Sn2Hf3S7Se3 in P3m1, No. 156
functional: rev-vdW-DF2
calculated largest E_g near the Fermi energy: 0.446 eV
calculated energy separation between the highest filled and lowest empty states: 0.446 eV

CuNaC2 in P4/mmm, No. 123, (110)-oriented surface, 13.1 Å film
functional: PBEsol+D3(BJ)
EA: 3.99 eV

Rh2HfLa in P4/mmm, No. 123
functional: hybrid DFT (HSE06)
DOS near E_F (about ±0.2 eV): 0.716 states/eV per atom
average Fermi velocity: 3.915 10⁵ m/s

Ru2Ir2CuAl3 in R-3m
functional: DFT-LDA
calculated bandgap: 0.00 eV

RhClI2, tellurium substitutional on iodine in a sheet, 1 in 16
functional: DFT (r2SCAN)
remark: doubtful
valence band maximum below the vacuum level: 6.01 eV

ScHCl in R-3m, neutral H vacancy, 24-atom cell
functional: r2SCAN+D3(BJ)-ATM
DOS near E_F (about ±0.4 eV): 0.112 states/eV per atom

Ti2PbO5 in Pmmn, No. 59
functional: hybrid DFT (HSE06)
cell volume per atom: 14.2 Å^3/atom

RhCo3Ni2Al6 in C2/m, (001) surface, 6.1 Å film
functional: hybrid DFT (HSE06)
calculated bandgap: 0.00 eV

PtLa8As3Te4 in R-3m, No. 166, neutral missing tellurium atom (site 2 of 2), 32-atom cell, from the pure elements
functional: optB88-vdW
remark: doubtful: it includes the strain energy of another functional's geometry
defect formation enthalpy ΔH_f: 4.09 eV

In8N3As5 in I-4m2, No. 119, silicon substitutional on arsenic (site 1 of 2), 1 in 10
functional: DFT (PBEsol)
DOS near E_F (about ±0.4 eV): 0.251 states/eV per atom

orthogersdorffite (nickel arsenide sulfide), (010)-oriented surface, 11.2 Å film
functional: HSE12s
remark: doubtful: a label or description may not fit the structure that was computed
WF: 5.26 eV

IrSrSi in P4/nmm, No. 129, (100)-oriented surface, 6.1 Å film
functional: hybrid DFT (HSE06)
WF: 3.11 eV

Pd3Pt3AlIn in C2/m
functional: DFT (r2SCAN)
cell volume per atom: 15.4 Å^3/atom

IrSrBa2O6 in C2/m, No. 12
functional: DFT-LDA
net magnetization: 0.19 μ_B/atom

Ga2CuSc in P4/mmm, No. 123, hafnium substitutional on scandium, 1 in 8
functional: DFT (r2SCAN)
energy of substitution: 0.09 eV

Mn2Bi3, (0001) film, about 9 Å thick, with Cr for the outermost Mn
functional: DFT (r2SCAN)
calculated bandgap: 0.00 eV

CuSc2Mg2 in I4/mmm, No. 139, neutral missing magnesium atom, 25-atom cell, from the pure elements
functional: vdW-DF2
remark: doubtful: it includes the strain energy of another functional's geometry
defect formation enthalpy ΔH_f: 1.15 eV

L1₁-ordered CuPt, indium substitutional on platinum, 1 in 16
functional: DFT (PBEsol)
DOS near E_F (about ±0.4 eV): 0.504 states/eV per atom

Zn5SSe2Te2 in Cm, neutral Zn vacancy (next to 1 S and 3 Se), 30-atom cell, from the pure elements
functional: DFT-LDA
remark: doubtful: it includes the strain energy of another functional's geometry
defect formation enthalpy ΔH_f: 3.02 eV

TlLu2F7 in Cmmm, No. 65, (100)-oriented surface, 10.3 Å film
functional: hybrid DFT (HSE06)
EA: 2.10 eV

ZnCo2ScGe2 in P-3m1, No. 164, (11-20)-oriented surface, 5.9 Å film
functional: DFT (PBEsol)
DOS near E_F (about ±0.2 eV): 0.820 states/eV per atom

GaMn2Cr in Fm-3m, No. 225, neutral manganese antisite on the chromium site, 32-atom cell, from the pure elements
functional: DFT (r2SCAN)
remark: doubtful: the cell isn't fully relaxed
defect formation enthalpy ΔH_f: -4.60 eV

Cs2NH5 in Cm, neutral H vacancy (site 1 of 4), 32-atom cell, from the pure elements
functional: DFT (PBEsol)
defect formation enthalpy ΔH_f: 0.89 eV

Cu2BeI4 in I-42m, No. 121, (101)-oriented surface, 5.3 Å film
functional: r2SCAN+D4
calculated minimum direct band gap: 3.287 eV

SrIr2O6 in P-31m
functional: MACE-MPA-0 (machine-learned potential)
cell volume per atom: 14.6 Å^3/atom

NbRh2Al, (110) film, about 8 Å thick
functional: hybrid DFT (HSE06)
WF: 4.55 eV

Al2Mo3CrV6 in I4mm, No. 107
functional: SevenNet-l3i5 (machine-learned potential)
Voigt–Reuss–Hill shear modulus: 51.03 GPa
E_VRH: 140.5 GPa
highest zone-center phonon frequency of the computed cell: 348.0 cm^-1
excess enthalpy over a mechanical mixture of P4/mmm V3Cr2Al and P4/mmm V3Mo2Al: 21.60 meV per atom
Poisson's ratio ν_H in the Hill approximation: 0.377
polycrystalline longitudinal sound velocity: 6.172 km/s

Al3ZnY4 in P4/mmm, No. 123, hafnium substitutional on yttrium (next to 4 Al and 4 Zn), 12.5% Hf
functional: DFT (r2SCAN)
a: 3.518 Å
cell parameter along the c axis: 14.54 Å
average distance from the dopant site to its 8 nearest neighbors: 2.971 Å
volumetric strain based on volume per atom: -3.112 %

BeCd4SSe4 in R3m, neutral H interstitial, 40-atom cell, from the pure elements
functional: hybrid DFT (HSE06)
remark: doubtful: it includes the strain energy of another functional's geometry
defect formation enthalpy ΔH_f: 2.18 eV

ZnSc3N in Cmcm, No. 63
functional: DFT (r2SCAN)
a: 3.295 Å
b: 11.80 Å
cell parameter along the c axis: 8.745 Å
mass per unit volume: 4.184 g/cm^3
mean nearest-neighbor separation: 2.366 Å
minimum distance between any two atoms: 2.235 Å

AlVZnO4 in Imma, No. 74, magnesium substitutional on vanadium, 1 in 4
functional: r2SCAN+rVV10
DOS near E_F (about ±0.4 eV): 0.189 states/eV per atom
spin polarisation near the Fermi level: 100 %
total spin magnetic moment of the cell: 5 μB
largest local magnetic moment (spin contribution): 1.597 μB

Li2PtBr6 in P-31m, sheet, 1 layer
functional: HSE12s
calculated minimum direct band gap: 3.254 eV